Task: estimate the r²SCAN+rVV10 result for HfO2 with the monoclinic P21/c structure, N incorporated on 9.38% of anion sites, O-site vacancies (4.69%) providing charge compensation (stress-free, Hf32O55N6 cell).
Answer: Born effective charge Z* of Hf (average) 5.04 e, Born effective charge Z* of O (average) -2.60 e and Born effective charge Z* of N (average) -3.08 e